## YZn6Ga2 (P4/mmm), neutral Ga-on-Y antisite, 36-atom cell
LDA results
mean density of states in a window of roughly ±0.4 eV centred on EF: 0.269 states/eV per atom

## Hf₃B₂Bi (P6₃/mmc, #194), neutral Hfᵢ, simulation box of 36 atoms
r2SCAN+SOC results
mean density of states in a window of roughly ±0.4 eV centred on EF: 0.423 states/eV per atom

## SrTiPt₂Al intermetallic (I-4m2, #119)
N12-SX results
mean density of states in a window of roughly ±0.4 eV centred on EF: 0.644 states/eV per atom

## MnAl12 (Im-3), Ta substituting for Mn, 1 in 4
r2SCAN-L results
mean density of states in a window of roughly ±0.4 eV centred on EF: 0.338 states/eV per atom

## GaB3N2P2 (Cm), neutral B-on-Ga antisite (3-fold site), 32-atom cell
r2SCAN+SOC results
mean density of states in a window of roughly ±0.4 eV centred on EF: 0.115 states/eV per atom

## ThFe2Ge2 (I4/mmm)
PBEsol results
mean density of states in a window of roughly ±0.4 eV centred on EF: 0.793 states/eV per atom

## Y₈RuCu₂ intermetallic (C2/m, #12)
HSE06 results
mean density of states in a window of roughly ±0.4 eV centred on EF: 0.594 states/eV per atom

## Zr₃Au₂In intermetallic (P4/mmm, #123), neutral V_{In}, simulation box of 24 atoms
HSE12s results
mean density of states in a window of roughly ±0.4 eV centred on EF: 0.859 states/eV per atom

## YZnIn₆ intermetallic (P4/mmm, #123), neutral V_{Y}, simulation box of 32 atoms
PBEsol results
mean density of states in a window of roughly ±0.4 eV centred on EF: 0.478 states/eV per atom

## W₂Mo₁₃ intermetallic (P-1, #2), neutral V_{W}, simulation box of 30 atoms
HSE06 results
mean density of states in a window of roughly ±0.4 eV centred on EF: 0.484 states/eV per atom

## Ti₅GaSb₂ (titanium gallium antimonide) (I4/mcm, #140)
HSE06 results
mean density of states in a window of roughly ±0.4 eV centred on EF: 0.539 states/eV per atom

## PtTa₂Se₆ (platinum tantalum selenide) (C2/m, #12)
r2SCAN+rVV10 results
mean density of states in a window of roughly ±0.4 eV centred on EF: 0.152 states/eV per atom

## Heusler Ni₂LiGe, Zn_{Ni}, 1 in every 16 substituted
AM05 results
mean density of states in a window of roughly ±0.4 eV centred on EF: 0.551 states/eV per atom

## La₂RhIn₈ intermetallic (Cmmm, #65), Sn_{In} (site 1 of 3), 1 in every 24 substituted
HSE06 results
mean density of states in a window of roughly ±0.4 eV centred on EF: 0.327 states/eV per atom

## ZrWCoSi₂ (zirconium tungsten cobalt silicide) (I-4m2, #119)
PBEsol results
mean density of states in a window of roughly ±0.4 eV centred on EF: 0.867 states/eV per atom
spin polarisation near the Fermi level: -19.41 %
max. atomic spin moment ms: 0.865 μ_B

## ordered CaAl₁.₅Ga₂.₅ (C222, #21)
r²SCAN results
mean density of states in a window of roughly ±0.4 eV centred on EF: 0.264 states/eV per atom
enthalpy of mixing ΔH_mix from the I4/mmm end members CaAl₄ and CaGa₄: -58.49 meV atom⁻¹